{"compound": "monoclinic InGa₂N₂As", "space_group": "Cm", "method": "WC", "remark": "doubtful: it includes the strain energy of another functional's geometry", "formation energy referenced to the Imm2 phases of In₃N₂As and Ga₃N₂As [meV/atom]": 0.490}
{"compound": "InGa5N4As2", "space_group": "P1", "method": "vdW-DF2", "remark": "doubtful: it includes the strain energy of another functional's geometry", "formation energy referenced to the Imm2 phases of In₃N₂As and Ga₃N₂As [meV/atom]": 3.281}